Computed values

G0W0@r2SCAN run on N5SiTh2Y (space group P-4c2) finished: theoretical E_g,dir − E_g (G0W0, no excitonic effects) = 0.00 eV
G0W0@r2SCAN run on Cl2CsRb (space group P4/mmm) finished: theoretical E_g,dir − E_g (G0W0, no excitonic effects) = 0.00 eV
G0W0@r2SCAN run on ZrSnCl6 (space group R-3) finished: theoretical E_g,dir − E_g (G0W0, no excitonic effects) = 0.11 eV
G0W0@r2SCAN run on B6Ga4O15 (space group R3) finished: theoretical E_g,dir − E_g (G0W0, no excitonic effects) = 0.32 eV
G0W0@r2SCAN run on cotunnite (PbCl2) (space group Pnma) finished: theoretical E_g,dir − E_g (G0W0, no excitonic effects) = 0.11 eV
G0W0@r2SCAN run on Cl3HSi (space group P63) finished: theoretical E_g,dir − E_g (G0W0, no excitonic effects) = 0.08 eV
G0W0@r2SCAN run on Cs2Nb2S9Zn3 (space group P1) finished: theoretical E_g,dir − E_g (G0W0, no excitonic effects) = 0.00 eV
G0W0@r2SCAN run on Cl6Li2Ti (space group R-3) finished: theoretical E_g,dir − E_g (G0W0, no excitonic effects) = 0.03 eV
G0W0@r2SCAN run on Ba2O6SnZr (space group P4/mmm) finished: theoretical E_g,dir − E_g (G0W0, no excitonic effects) = 0.39 eV
G0W0@r2SCAN run on BaSi2O5 (barium disilicate) (space group Pmn21) finished: theoretical E_g,dir − E_g (G0W0, no excitonic effects) = 0.17 eV
G0W0@r2SCAN run on RbCdBr3 (rubidium cadmium bromide) (space group P63/mmc) finished: theoretical E_g,dir − E_g (G0W0, no excitonic effects) = 0.00 eV
G0W0@r2SCAN run on TlI (space group Cmcm) finished: theoretical E_g,dir − E_g (G0W0, no excitonic effects) = 0.00 eV
G0W0@r2SCAN run on Rb2WO4 (rubidium tungstate) (space group C2/m) finished: theoretical E_g,dir − E_g (G0W0, no excitonic effects) = 0.17 eV
G0W0@r2SCAN run on vlasovite (Na2O11Si4Zr) (space group C2/c) finished: theoretical E_g,dir − E_g (G0W0, no excitonic effects) = 0.07 eV
G0W0@r2SCAN run on AlB2O6Y (space group R-3) finished: theoretical E_g,dir − E_g (G0W0, no excitonic effects) = 0.12 eV
G0W0@r2SCAN run on Ba3Cl2Se2 (space group R-3m) finished: theoretical E_g,dir − E_g (G0W0, no excitonic effects) = 0.20 eV